Simulation summary

Formula & Symmetry & System & Method & Volume [Å³/atom] \\
\hline
CdSSeZn & R3m & (0001)-plane biaxial strain: -0.5% & Stillinger-Weber (force field) & 23.4 \\